Relaxed structures from a DFT study of Ca on Ga's site at the threading edge (a-type) dislocation in GaN (P63mc)

They can include metastable forms and reference structures, such as a clean host or a free molecule. Learned potentials proposed many of the starting structures, and made any amorphous part.

The defect in the dipole's cell (CaGa339N340, charge +1, net moment 2 μB), relaxed in r2SCAN:
680
Lattice="27.1054 0 -0.0001 1.511 27.6512 -0.0001 0 0 10.3674" pbc="T T T"
Ga 16.181 1.617 -0.001
Ga 22.868 1.609 -0.001
Ga 26.256 1.764 -0.001
Ga 2.563 1.948 -0.001
Ga 9.42 1.958 -0.001
Ga 5.996 2.125 0
Ga 4.133 4.722 0.01
Ga 7.855 4.74 0.011
Ga 17.973 9.796 -0.001
Ga 21.074 9.763 0
Ga 24.166 9.843 0.001
Ga 14.907 9.933 -0.001
Ga 27.198 10.039 0.002
Ga 11.893 10.127 0.001
Ga 3.006 10.39 0.002
Ga 8.978 10.433 0.001
Ga 5.991 10.627 0.001
Ga 19.518 12.533 0
Ga 22.579 12.556 0.001
Ga 16.488 12.672 -0.001
Ga 25.595 12.749 0
Ga 1.446 13.055 -0.001
Ga 10.527 13.126 0
Ga 4.449 13.283 0.002
Ga 7.519 13.304 0.003
Ga 18.029 15.388 0
Ga 24.039 15.439 0
Ga 12.072 15.859 -0.001
Ga 2.9 15.977 0.001
Ga 9.046 16.02 0.001
Ga 5.972 16.063 0.001
Ga 4.392 18.801 0
Ga 7.507 18.821 0
Ga 10.608 18.75 0
Ga 15.4 21.316 0
Ga 26.672 21.368 0.001
Ga 2.725 21.506 -0.001
Ga 5.911 21.569 -0.001
Ga 9.098 21.553 -0.001
Ga 14.068 24.108 0
Ga 28.024 24.136 0
Ga 2.463 26.866 -0.001
Ga 12.534 26.86 -0.001
N 5.208 7.801 1.937
N 6.785 7.812 1.937
N 17.975 9.807 1.944
N 21.078 9.771 1.944
N 14.903 9.948 1.946
N 24.173 9.853 1.944
N 11.873 10.142 1.946
N 27.215 10.052 1.944
N 3.037 10.378 1.927
N 8.941 10.421 1.927
N 5.988 10.656 1.913
N 19.524 12.548 1.935
N 22.574 12.571 1.935
N 16.501 12.696 1.941
N 25.582 12.771 1.939
N 13.507 12.91 1.943
N 1.436 13.066 1.937
N 10.532 13.135 1.938
N 4.438 13.296 1.932
N 7.527 13.317 1.933
N 21.036 15.269 1.915
N 18.046 15.418 1.935
N 24.02 15.467 1.935
N 15.08 15.677 1.942
N 26.974 15.779 1.94
N 12.085 15.877 1.941
N 2.887 15.991 1.939
N 9.057 16.033 1.94
N 5.97 16.071 1.94
N 19.59 18.076 1.919
N 22.464 18.101 1.918
N 16.689 18.43 1.936
N 25.365 18.493 1.935
N 13.675 18.62 1.942
N 1.293 18.698 1.941
N 4.388 18.805 1.944
N 7.51 18.825 1.944
N 10.617 18.759 1.944
N 19.521 1.522 1.961
N 16.185 1.586 1.966
N 22.865 1.574 1.966
N 26.261 1.735 1.963
N 12.809 1.753 1.964
N 2.568 1.924 1.966
N 9.415 1.938 1.966
N 5.995 2.102 1.975
N 17.881 4.272 1.959
N 21.165 4.259 1.958
N 24.476 4.337 1.96
N 14.582 4.372 1.961
N 0.736 4.502 1.965
N 11.237 4.541 1.966
N 4.173 4.716 1.978
N 7.814 4.735 1.979
N 19.523 7.003 1.952
N 22.735 7.026 1.952
N 16.32 7.069 1.953
N 25.961 7.144 1.954
N 13.114 7.212 1.955
N 2.102 7.364 1.952
N 9.882 7.416 1.952
N 18.579 21.141 1.958
N 23.477 21.169 1.959
N 15.45 21.308 1.957
N 26.622 21.354 1.957
N 2.706 21.495 1.952
N 9.104 21.547 1.951
N 12.288 21.457 1.952
N 5.907 21.561 1.951
N 17.476 23.879 1.976
N 24.596 23.899 1.976
N 14.099 24.077 1.962
N 27.994 24.099 1.961
N 4.217 24.24 1.958
N 10.79 24.226 1.959
N 7.507 24.284 1.958
N 19.343 26.448 1.976
N 22.721 26.449 1.976
N 15.92 26.643 1.963
N 26.162 26.645 1.962
N 2.46 26.831 1.962
N 12.537 26.83 1.962
N 5.838 26.985 1.965
N 9.174 26.984 1.965
N 21.031 23.598 2.168
Ga 19.81 19.859 2.508
Ga 22.246 19.885 2.509
Ga 17.849 0.658 2.588
Ga 21.193 0.657 2.589
Ga 14.467 0.828 2.592
Ga 24.59 0.827 2.592
Ga 0.893 1.01 2.594
Ga 11.08 1.012 2.594
Ga 4.31 1.181 2.593
Ga 7.679 1.181 2.593
Ga 16.217 3.43 2.592
Ga 19.52 3.366 2.59
Ga 22.83 3.416 2.592
Ga 12.882 3.588 2.593
Ga 26.184 3.566 2.594
Ga 2.479 3.751 2.602
Ga 9.502 3.769 2.601
Ga 5.995 3.968 2.608
Ga 17.908 6.112 2.591
Ga 21.134 6.097 2.591
Ga 14.686 6.211 2.591
Ga 24.372 6.172 2.592
Ga 0.524 6.33 2.595
Ga 11.453 6.375 2.594
Ga 3.796 6.516 2.608
Ga 8.197 6.538 2.608
Ga 19.518 8.838 2.592
Ga 16.401 8.907 2.594
Ga 22.649 8.86 2.593
Ga 25.757 8.977 2.596
Ga 13.324 9.053 2.596
Ga 1.698 9.188 2.603
Ga 10.294 9.248 2.602
Ga 4.606 9.575 2.61
Ga 7.384 9.593 2.61
Ga 17.976 11.636 2.592
Ga 21.056 11.596 2.592
Ga 24.132 11.681 2.593
Ga 14.943 11.791 2.593
Ga 27.152 11.895 2.594
Ga 11.946 11.996 2.593
Ga 3.006 12.207 2.597
Ga 8.976 12.25 2.596
Ga 5.988 12.423 2.601
Ga 19.507 14.358 2.589
Ga 22.577 14.381 2.589
Ga 16.491 14.527 2.591
Ga 25.586 14.602 2.591
Ga 13.519 14.76 2.59
Ga 1.44 14.901 2.591
Ga 10.528 14.971 2.592
Ga 4.447 15.106 2.595
Ga 7.508 15.127 2.595
Ga 21.036 17.041 2.583
Ga 18.035 17.231 2.584
Ga 24.03 17.281 2.585
Ga 15.116 17.527 2.586
Ga 26.948 17.62 2.587
Ga 12.105 17.717 2.59
Ga 2.869 17.817 2.592
Ga 5.955 17.895 2.592
Ga 9.049 17.859 2.592
Ga 16.928 20.262 2.592
Ga 25.135 20.319 2.593
Ga 1.153 20.525 2.591
Ga 13.822 20.455 2.59
Ga 4.325 20.634 2.59
Ga 10.674 20.592 2.59
Ga 7.504 20.655 2.59
Ga 19.164 22.937 2.615
Ga 22.902 22.959 2.615
Ga 15.728 23.136 2.584
Ga 26.352 23.177 2.585
Ga 2.587 23.325 2.588
Ga 12.409 23.29 2.588
Ga 5.873 23.395 2.589
Ga 9.136 23.381 2.589
Ga 21.031 25.504 2.606
Ga 17.588 25.719 2.582
Ga 24.484 25.735 2.582
Ga 14.19 25.909 2.589
Ga 27.902 25.927 2.59
Ga 4.177 26.076 2.59
Ga 7.506 26.123 2.59
Ga 10.828 26.065 2.59
N 17.911 6.122 4.544
N 21.129 6.109 4.544
N 14.706 6.216 4.544
N 24.352 6.182 4.544
N 0.454 6.329 4.543
N 11.527 6.368 4.544
N 3.569 6.499 4.53
N 8.428 6.519 4.53
N 19.516 8.837 4.537
N 16.401 8.9 4.537
N 22.645 8.858 4.536
N 13.337 9.039 4.537
N 25.745 8.968 4.536
N 1.667 9.169 4.536
N 10.328 9.223 4.537
N 4.542 9.542 4.512
N 7.451 9.559 4.513
N 17.967 11.624 4.531
N 21.057 11.589 4.531
N 24.142 11.669 4.531
N 14.935 11.776 4.534
N 27.16 11.88 4.534
N 11.938 11.974 4.536
N 3.006 12.193 4.526
N 8.976 12.235 4.527
N 5.989 12.377 4.517
N 19.5 14.342 4.521
N 22.588 14.365 4.521
N 16.489 14.52 4.529
N 25.592 14.595 4.529
N 13.512 14.74 4.534
N 1.447 14.887 4.53
N 10.519 14.955 4.532
N 4.454 15.084 4.528
N 7.499 15.104 4.529
N 21.039 17.006 4.498
N 18.077 17.242 4.516
N 23.994 17.291 4.517
N 15.138 17.511 4.534
N 26.929 17.608 4.533
N 12.111 17.703 4.536
N 2.863 17.805 4.534
N 9.045 17.846 4.535
N 5.951 17.884 4.535
N 20.236 19.861 4.474
N 21.822 19.876 4.475
N 17.1 20.243 4.545
N 24.967 20.301 4.545
N 13.876 20.446 4.546
N 28.205 20.519 4.545
N 4.308 20.634 4.543
N 10.688 20.588 4.544
N 7.502 20.654 4.543
N 15.742 23.133 4.549
N 26.339 23.178 4.548
N 2.579 23.337 4.549
N 12.415 23.297 4.55
N 5.87 23.406 4.548
N 9.136 23.391 4.548
N 17.841 0.697 4.557
N 21.201 0.699 4.557
N 14.462 0.857 4.555
N 24.595 0.861 4.555
N 0.897 1.043 4.557
N 11.076 1.04 4.557
N 4.317 1.218 4.562
N 7.672 1.216 4.562
N 19.519 3.39 4.552
N 22.832 3.443 4.552
N 16.214 3.454 4.552
N 12.883 3.608 4.553
N 26.183 3.592 4.553
N 2.476 3.777 4.563
N 9.507 3.79 4.564
N 5.996 4.037 4.58
N 19.166 22.938 4.599
N 22.902 22.962 4.598
N 21.032 25.587 4.605
N 17.586 25.747 4.552
N 24.487 25.767 4.552
N 14.19 25.93 4.554
N 27.902 25.953 4.553
N 4.18 26.103 4.554
N 7.505 26.144 4.554
N 10.823 26.088 4.555
Ga 4.881 7.722 5.101
Ga 7.114 7.738 5.101
Ga 19.52 1.542 5.184
Ga 16.188 1.609 5.182
Ga 22.861 1.6 5.182
Ga 12.817 1.771 5.183
Ga 26.251 1.758 5.183
Ga 2.559 1.941 5.184
Ga 9.424 1.951 5.184
Ga 5.996 2.124 5.183
Ga 17.883 4.283 5.181
Ga 21.161 4.272 5.181
Ga 14.593 4.382 5.18
Ga 24.464 4.351 5.18
Ga 0.71 4.509 5.179
Ga 11.264 4.544 5.179
Ga 4.124 4.731 5.189
Ga 7.864 4.749 5.189
Ga 19.522 7.004 5.18
Ga 22.718 7.029 5.18
Ga 16.335 7.068 5.18
Ga 25.909 7.144 5.18
Ga 13.168 7.207 5.179
Ga 1.944 7.354 5.187
Ga 10.044 7.402 5.186
Ga 17.973 9.798 5.183
Ga 21.073 9.764 5.183
Ga 24.164 9.845 5.185
Ga 14.911 9.938 5.183
Ga 27.192 10.045 5.186
Ga 11.898 10.13 5.185
Ga 3.007 10.382 5.184
Ga 8.975 10.423 5.184
Ga 5.99 10.588 5.174
Ga 19.517 12.533 5.184
Ga 22.579 12.556 5.184
Ga 16.495 12.685 5.182
Ga 25.587 12.762 5.183
Ga 13.501 12.893 5.182
Ga 1.442 13.06 5.183
Ga 10.529 13.127 5.184
Ga 4.45 13.275 5.185
Ga 7.517 13.296 5.185
Ga 21.037 15.243 5.187
Ga 18.049 15.412 5.178
Ga 24.019 15.461 5.178
Ga 15.073 15.659 5.182
Ga 26.983 15.768 5.182
Ga 12.078 15.863 5.184
Ga 2.896 15.978 5.185
Ga 9.047 16.019 5.185
Ga 5.97 16.062 5.185
Ga 19.643 18.09 5.153
Ga 22.416 18.114 5.156
Ga 16.717 18.412 5.187
Ga 25.341 18.479 5.188
Ga 13.689 18.604 5.184
Ga 1.28 18.687 5.185
Ga 10.618 18.75 5.184
Ga 4.383 18.801 5.184
Ga 7.507 18.82 5.184
Ga 18.814 21.119 5.161
Ga 23.246 21.147 5.163
Ga 15.538 21.299 5.17
Ga 26.537 21.35 5.171
Ga 2.677 21.499 5.18
Ga 9.11 21.549 5.181
Ga 12.317 21.456 5.18
Ga 5.899 21.566 5.181
Ga 21.033 23.708 5.231
Ga 17.485 23.907 5.175
Ga 24.588 23.93 5.176
Ga 14.115 24.089 5.179
Ga 27.978 24.117 5.179
Ga 10.794 24.238 5.181
Ga 4.211 24.255 5.181
Ga 7.506 24.295 5.181
Ga 19.337 26.491 5.188
Ga 22.729 26.495 5.188
Ga 15.93 26.666 5.183
Ga 26.151 26.673 5.183
Ga 12.543 26.848 5.183
Ga 2.454 26.854 5.183
Ga 5.839 27.003 5.182
Ga 9.172 27.001 5.182
N 16.183 1.589 7.147
N 22.867 1.577 7.147
N 26.262 1.736 7.146
N 12.807 1.754 7.147
N 17.881 4.272 7.142
N 21.165 4.259 7.142
N 24.477 4.337 7.143
N 14.582 4.372 7.144
N 0.737 4.502 7.148
N 11.237 4.54 7.148
N 19.523 7.003 7.136
N 22.735 7.026 7.136
N 16.32 7.069 7.137
N 25.96 7.145 7.139
N 13.115 7.212 7.14
N 2.103 7.363 7.145
N 9.881 7.414 7.146
N 17.976 9.808 7.128
N 21.078 9.772 7.127
N 14.904 9.949 7.13
N 24.172 9.853 7.128
N 11.874 10.142 7.13
N 27.214 10.053 7.128
N 3.036 10.379 7.114
N 8.941 10.422 7.114
N 5.988 10.659 7.091
N 19.525 12.55 7.119
N 22.573 12.573 7.119
N 16.503 12.698 7.122
N 25.58 12.773 7.122
N 13.507 12.91 7.127
N 1.435 13.067 7.121
N 10.533 13.136 7.122
N 4.436 13.298 7.115
N 7.527 13.319 7.115
N 21.036 15.275 7.107
N 18.051 15.42 7.109
N 24.014 15.47 7.11
N 15.082 15.676 7.125
N 26.972 15.779 7.123
N 12.087 15.877 7.125
N 2.885 15.992 7.122
N 9.058 16.033 7.123
N 5.97 16.071 7.123
N 19.605 18.092 7.067
N 22.446 18.123 7.071
N 16.694 18.425 7.125
N 25.358 18.488 7.125
N 13.678 18.619 7.126
N 1.289 18.696 7.125
N 4.387 18.805 7.127
N 7.51 18.824 7.127
N 10.618 18.759 7.127
N 18.632 21.096 7.074
N 23.427 21.126 7.076
N 15.452 21.312 7.116
N 26.62 21.358 7.115
N 2.705 21.495 7.128
N 9.105 21.547 7.132
N 12.288 21.458 7.129
N 5.907 21.561 7.132
N 17.435 23.888 7.126
N 24.637 23.908 7.125
N 14.091 24.078 7.137
N 28.002 24.1 7.136
N 4.219 24.24 7.139
N 10.787 24.226 7.139
N 7.507 24.284 7.14
N 22.744 26.458 7.15
N 15.917 26.643 7.147
N 26.166 26.646 7.146
N 2.462 26.832 7.144
N 12.535 26.831 7.145
N 5.838 26.985 7.148
N 9.173 26.985 7.148
N 19.521 1.519 7.15
N 2.569 1.925 7.151
N 9.414 1.939 7.151
N 5.995 2.102 7.159
N 4.172 4.719 7.16
N 7.814 4.737 7.161
N 5.214 7.803 7.151
N 6.778 7.814 7.152
N 21.034 23.615 7.245
N 19.322 26.457 7.15
Ga 17.842 0.663 7.783
Ga 21.201 0.663 7.784
Ga 14.465 0.83 7.775
Ga 24.593 0.829 7.776
Ga 0.895 1.013 7.776
Ga 11.078 1.014 7.776
Ga 4.311 1.182 7.775
Ga 7.678 1.183 7.775
Ga 16.216 3.432 7.776
Ga 19.52 3.366 7.776
Ga 22.832 3.418 7.776
Ga 12.881 3.589 7.776
Ga 26.186 3.567 7.776
Ga 2.483 3.757 7.78
Ga 9.499 3.774 7.78
Ga 5.995 3.97 7.782
Ga 17.908 6.112 7.775
Ga 21.134 6.097 7.775
Ga 14.685 6.212 7.775
Ga 24.373 6.172 7.775
Ga 0.528 6.33 7.772
Ga 11.45 6.375 7.771
Ga 3.823 6.532 7.773
Ga 8.17 6.554 7.774
Ga 19.519 8.838 7.776
Ga 16.401 8.907 7.777
Ga 22.649 8.86 7.777
Ga 25.757 8.977 7.779
Ga 13.324 9.053 7.778
Ga 1.698 9.187 7.781
Ga 10.293 9.246 7.78
Ga 4.61 9.561 7.763
Ga 7.379 9.579 7.763
Ga 17.976 11.636 7.777
Ga 21.056 11.596 7.776
Ga 24.132 11.681 7.777
Ga 14.943 11.791 7.776
Ga 27.151 11.895 7.776
Ga 11.946 11.995 7.776
Ga 3.007 12.205 7.775
Ga 8.974 12.249 7.775
Ga 5.988 12.422 7.775
Ga 19.506 14.357 7.777
Ga 22.578 14.38 7.777
Ga 16.493 14.527 7.774
Ga 25.584 14.602 7.774
Ga 13.52 14.759 7.774
Ga 1.44 14.9 7.775
Ga 10.528 14.971 7.775
Ga 4.447 15.107 7.777
Ga 7.508 15.128 7.777
Ga 21.035 17.049 7.777
Ga 18.042 17.22 7.779
Ga 24.022 17.27 7.781
Ga 15.114 17.521 7.777
Ga 26.949 17.615 7.779
Ga 12.105 17.717 7.774
Ga 2.869 17.817 7.776
Ga 5.955 17.895 7.775
Ga 9.049 17.859 7.775
Ga 16.89 20.26 7.781
Ga 25.171 20.318 7.78
Ga 1.159 20.526 7.769
Ga 13.814 20.456 7.768
Ga 4.326 20.635 7.77
Ga 10.672 20.592 7.77
Ga 7.504 20.656 7.771
Ga 19.014 22.892 7.786
Ga 23.048 22.92 7.785
Ga 15.699 23.138 7.775
Ga 26.38 23.179 7.775
Ga 2.594 23.326 7.77
Ga 12.401 23.291 7.769
Ga 5.874 23.395 7.771
Ga 9.134 23.382 7.771
Ga 21.032 25.572 7.794
Ga 17.577 25.72 7.78
Ga 24.496 25.736 7.78
Ga 14.184 25.911 7.773
Ga 27.908 25.929 7.773
Ga 4.179 26.077 7.772
Ga 7.506 26.124 7.772
Ga 10.826 26.065 7.772
Ga 19.609 19.762 7.922
Ga 22.447 19.794 7.926
N 17.822 0.721 9.746
N 21.22 0.723 9.746
N 14.454 0.867 9.738
N 24.603 0.873 9.738
N 0.903 1.054 9.739
N 11.069 1.05 9.74
N 4.319 1.224 9.745
N 7.67 1.222 9.745
N 19.519 3.395 9.736
N 16.208 3.463 9.736
N 22.838 3.453 9.736
N 12.879 3.614 9.737
N 26.187 3.598 9.737
N 2.484 3.789 9.746
N 9.499 3.802 9.746
N 17.91 6.123 9.728
N 21.13 6.11 9.728
N 14.7 6.219 9.727
N 24.358 6.186 9.727
N 0.467 6.328 9.724
N 11.513 6.367 9.724
N 3.63 6.508 9.717
N 8.366 6.529 9.718
N 19.516 8.836 9.72
N 16.399 8.899 9.72
N 22.647 8.858 9.72
N 13.33 9.036 9.72
N 25.751 8.967 9.719
N 1.681 9.166 9.719
N 10.315 9.222 9.72
N 4.564 9.559 9.689
N 7.431 9.578 9.689
N 17.967 11.622 9.715
N 21.057 11.587 9.715
N 24.143 11.666 9.715
N 14.928 11.767 9.717
N 27.169 11.87 9.716
N 11.932 11.969 9.719
N 3.015 12.19 9.708
N 8.971 12.234 9.709
N 5.99 12.392 9.696
N 19.499 14.342 9.707
N 22.589 14.365 9.707
N 16.473 14.497 9.711
N 25.609 14.572 9.711
N 13.5 14.729 9.718
N 1.459 14.876 9.713
N 10.513 14.951 9.715
N 4.458 15.085 9.711
N 7.5 15.107 9.711
N 21.038 17.036 9.686
N 18.028 17.187 9.702
N 24.039 17.239 9.704
N 15.097 17.488 9.718
N 26.969 17.585 9.717
N 12.091 17.696 9.719
N 2.881 17.799 9.717
N 9.04 17.844 9.718
N 5.956 17.883 9.717
N 19.649 19.802 9.709
N 22.411 19.84 9.713
N 16.827 20.228 9.722
N 25.239 20.289 9.721
N 13.781 20.444 9.722
N 1.193 20.518 9.721
N 4.337 20.633 9.723
N 10.657 20.587 9.724
N 7.501 20.654 9.724
N 18.816 22.834 9.685
N 23.251 22.87 9.684
N 15.643 23.148 9.739
N 26.436 23.195 9.738
N 2.612 23.344 9.732
N 12.381 23.304 9.733
N 5.877 23.409 9.731
N 9.128 23.394 9.731
N 21.033 25.73 9.713
N 17.567 25.756 9.745
N 24.507 25.778 9.744
N 14.173 25.945 9.737
N 27.918 25.97 9.736
N 4.187 26.111 9.738
N 7.505 26.15 9.737
N 10.816 26.095 9.738
N 5.996 4.043 9.761
Ca 21.03 23.432 10.194
Ga 19.52 1.541 10.36
Ga 12.812 1.776 10.366
Ga 17.881 4.284 10.363
Ga 21.162 4.272 10.364
Ga 14.59 4.385 10.364
Ga 24.467 4.355 10.364
Ga 0.713 4.509 10.365
Ga 11.26 4.543 10.365
Ga 19.522 7.004 10.364
Ga 22.72 7.029 10.364
Ga 16.332 7.067 10.363
Ga 25.914 7.144 10.364
Ga 13.161 7.207 10.363
Ga 1.946 7.351 10.366
Ga 10.043 7.401 10.366
Ga 4.799 7.808 10.358
Ga 7.197 7.827 10.359
Ga 13.496 12.886 10.366
Ga 21.038 15.26 10.36
Ga 15.062 15.647 10.364
Ga 26.994 15.755 10.365
Ga 19.592 18.074 10.363
Ga 22.461 18.108 10.362
Ga 16.675 18.397 10.355
Ga 25.38 18.464 10.356
Ga 13.665 18.603 10.365
Ga 1.303 18.686 10.366
Ga 18.496 21.094 10.358
Ga 23.566 21.131 10.36
Ga 12.266 21.463 10.366
Ga 17.397 23.906 10.365
Ga 24.676 23.933 10.365
Ga 10.778 24.246 10.366
Ga 4.227 24.264 10.366
Ga 7.506 24.301 10.366
Ga 19.358 26.496 10.361
Ga 22.708 26.5 10.361
Ga 15.922 26.676 10.365
Ga 26.16 26.685 10.365
Ga 5.841 27.009 10.366
Ga 9.17 27.007 10.366
